{"compound": "Ru4IrCu3Al6", "space_group": "Amm2", "system": "applied [001]–[010] shear of +4.5%", "method": "PET-MAD-S 1.6 (machine-learned potential)", "energy relative to the unstrained cell [meV/atom]": 4.504, "shear stress [GPa]": 2.409}
{"compound": "Pb4C3Ge", "space_group": "P-4m2", "system": "under biaxial strain of -1% in the (001) plane", "method": "GGA-PBEsol", "remark": "doubtful", "energy relative to the unstrained cell [meV/atom]": 1.366}
{"compound": "Hf3Ti2Ga3", "space_group": "P63/mcm", "system": "under biaxial strain of +1.6% in the (0001) plane", "method": "PET-OMat-S (machine-learned potential)", "energy relative to the unstrained cell [meV/atom]": 8.209, "mean in-plane stress, positive in tension [GPa]": 4.321}
{"compound": "VReIr6", "space_group": "P-6m2", "system": "+1.5% biaxial strain in the (10-10) plane, other dimensions held", "method": "PET-OMat-S (machine-learned potential)", "energy relative to the unstrained cell [meV/atom]": 16.36, "mean in-plane stress, positive in tension [GPa]": 11.31}
{"compound": "MnCo2Ni", "space_group": "Pmma", "system": "+2% uniaxial deformation along [010], cell otherwise fixed", "method": "MEAM (force field)", "energy relative to the unstrained cell [meV/atom]": 3.574, "uniaxial stress, positive in tension [GPa]": 5.030}
{"compound": "rhombohedral barium titanium oxide", "system": "uniaxial [1-100] strain of -2.4%", "method": "rigid-ion Morse (force field)", "remark": "doubtful", "energy relative to the unstrained cell [meV/atom]": 5.827, "uniaxial stress, positive in tension [GPa]": -6.061}
{"compound": "PbHfO3 (lead hafnate)", "space_group": "P4mm", "system": "uniaxial [001] strain of +1.6%", "method": "GGA-PBEsol", "energy relative to the unstrained cell [meV/atom]": 1.622, "uniaxial stress, positive in tension [GPa]": 2.155}
{"compound": "Cu5Zn", "space_group": "P-3m1", "system": "+1.2% biaxial strain in the (11-20) plane", "method": "MACE-MPA-0 (machine-learned potential)", "energy relative to the unstrained cell [meV/atom]": 2.358, "mean in-plane stress, positive in tension [GPa]": 2.517}
{"compound": "K2TaVO6", "space_group": "Amm2", "system": "under biaxial strain of -2.25% in the (001) plane", "method": "PET-OMAD-S (machine-learned potential)", "energy relative to the unstrained cell [meV/atom]": 12.40, "mean in-plane stress, positive in tension [GPa]": -7.420}
{"compound": "YFe3", "space_group": "R-3m", "system": "under biaxial strain of +1.6% in the (0001) plane", "method": "MACE-MPA-0 (machine-learned potential)", "energy relative to the unstrained cell [meV/atom]": 4.288, "mean in-plane stress, positive in tension [GPa]": 2.752}
{"compound": "skippenite (Bi2Se2Te)", "system": "uniaxial [11-20] strain of +1.6%", "method": "PET-MAD-S 1.6+D3(BJ) (machine-learned potential)", "energy relative to the unstrained cell [meV/atom]": 1.214, "uniaxial stress, positive in tension [GPa]": 0.766}
{"compound": "3C-germanium carbide", "system": "under biaxial strain of +2% in the (001) plane", "method": "r2SCAN meta-GGA", "energy relative to the unstrained cell [meV/atom]": 10.27, "mean in-plane stress, positive in tension [GPa]": 7.151}